RPBE gives chlorine at the Σ9 (221)[1-10] symmetric tilt grain boundary in fcc rhodium (one solute atom per 0.87 nm²) (remark: the same calculation in r2SCAN missed its lab check) a solute segregation energy to the lowest-energy site from a substitutional site in bulk Rh (negative if bound) of -1.12 eV.